Calculated properties

r2SCAN predicts that Mg4PdIn2 (Cmmm) has a minimum magnesium–indium bond distance d$_{min}$ of 2.83 Å and a minimum magnesium–palladium bond distance d$_{min}$ of 2.86 Å.
r2SCAN predicts that Sr$_3$Cu$_2$Al$_9$ (Immm, no. 71) has a mean Bader atomic volume of strontium of 18.6 Å³, a mean Bader atomic volume of copper of 21.9 Å³ and a mean Bader atomic volume of aluminum of 21.3 Å³.
r2SCAN+rVV10 gives C14H12BrNO (P-1) a V/N of 9.7 Å^3/atom.
r2SCAN+U gives AgPdCrO$_4$ (Imma, no. 74) an electron effective mass along the a axis of 0.96 m₀, an electron m* (∥ c) of 2.3 m₀ and a conduction-band effective mass along b of 3.3 m₀.